Simulation summary

PET-MAD-S 1.6 (machine-learned potential) run on monoclinic PdZrMoSe₆ (space group Cm, no. 8), Pdᵢ⁰, 27-atom supercell, referenced to the pure elements (remark: doubtful: it includes the strain energy of another functional's geometry) finished: E_form = -0.20 eV
r²SCAN+SOC run on tetragonal Ba₂MgAu₄Si₃ (space group P-4m2, no. 115), Mg_Si⁰ (4-fold site), 40-atom supercell, referenced to the pure elements (remark: doubtful: it includes the strain energy of another functional's geometry) finished: E_form = -0.19 eV
r²SCAN+SOC run on IrCuIn4 (space group Fmmm), neutral In-on-Ir antisite, 24-atom cell, from the pure elements (remark: doubtful: it includes the strain energy of another functional's geometry) finished: E_form = 1.36 eV
DFT-LDA run on trigonal Sc₃MnAl₃Si₂ (space group P31m, no. 157), V_Sc⁰, 27-atom supercell, referenced to the pure elements (remark: not the ground state; doubtful: it includes the strain energy of another functional's geometry) finished: E_form = 3.75 eV
HSE06 hybrid DFT run on Ga5As4Sb (space group I-4m2), neutral Ga vacancy (site 3 of 3), 30-atom cell, from the pure elements (remark: doubtful: it includes the strain energy of another functional's geometry) finished: E_form = 2.85 eV
PET-OMat-S (machine-learned potential) run on monoclinic ordered GeS₀.₂₅Se₀.₇₅ (space group P2₁/m, no. 11), S_Se⁰ (site 2 of 3), 32-atom supercell, referenced to the pure elements (remark: doubtful: it includes the strain energy of another functional's geometry) finished: E_form = -0.10 eV
DFT (PBEsol) run on tetragonal MgMoRh₂ (space group P4/mmm, no. 123), Mg_Mo⁰, 32-atom supercell, referenced to the pure elements finished: E_form = 0.28 eV
rev-vdW-DF2 run on HfZrN2O (space group I4mm), neutral H interstitial, 25-atom cell, from the pure elements (remark: doubtful: it includes the strain energy of another functional's geometry) finished: E_form = 1.61 eV